First-principles data

formula; system; method; remark; core-level Zn 2p3/2 binding-energy shift (relative to the substrate's own line) [eV]
fluorinated wurtzite ZnO(10-10) with 11.9 F per nm²; "surface Zn atom (bonded to 2 F and O, and to F of the adsorbate; 1.1 Å below the adsorbate-free surface's top heavy atom) beside reacted F2 (split into 2 × F (on Zn)), coverage 0.75 per nm²"; HSE06 ΔSCF on r²SCAN+rVV10 geometries; "its lab check passed, but had no case like this; the surface is metastable, as it has a lower form; other products may be lower"; 1.14